First-principles data

With r2SCAN with HSE06 band edges, we obtain for Si vacancy in MgGa2SiAs4 (I-42m) (remark: further charges may be stable) a photoluminescence linewidth at room temperature for recombination of a conduction-band electron with the defect in charge state +2 of 0.33 eV.
With DFT (r2SCAN), we obtain for the (001) surface of orthorhombic Ti2ZnB2 (Cmmm) (top layer ZnB2, then 2 Ti) a work function of 4.2 eV.
Calculations on Mg on Ga's site next to a vacancy of N in wurtzite GaN (P63mc) with DFT (r2SCAN) yield an energy of the lowest-lying structure found with net charge +2 and pair distance 3.23 Å, referenced to the closest pair of 0.16 eV, an energy of the lowest-lying structure found with net charge +2 and pair distance 3.73 Å, referenced to the closest pair of 0.38 eV, an energy of the lowest-lying structure found with net charge +2 and pair distance 3.74 Å, referenced to the closest pair of 0.42 eV and an energy of the lowest-lying structure found with net charge +2 and pair distance 4.54 Å, referenced to the closest pair of 0.44 eV.
With DFT (r2SCAN), we obtain for the (001) surface of orthorhombic ScGe2 (Cmcm) (top layer half a plane of ScGe2, then ScGe2) an average surface stress (fxx + fyy)/2 (positive in tension) of 1.4 N/m.
Calculations on As on S's site in AgCu2PS4 (I-42m) with hybrid DFT (HSE06) yield a trap level Et − Ev (1+/0) of 0.31 eV, a trap depth Ec − Et (1+/0) of 2.23 eV, a trap level Et − Ev (0/1-) of 1.10 eV and a trap depth Ec − Et (0/1-) of 1.43 eV.
Calculations on rhombohedral BaBiO3 with DFT (r2SCAN) yield a ΔHf of -2.0 eV per atom.
With DFT (r2SCAN), we obtain for a neutral O vacancy in Sr2SnO4 (P42/ncm) (site 4a at 0.75 0.25 0, O-rich) a formation energy of 4.7 eV.
Calculations on the (010) surface of monoclinic Zn2MnTa2O8 (C2/c) (top layer 4 O, then 2 O, from the bulk band edges) with r2SCAN+U yield an electron affinity χ of 2.8 eV.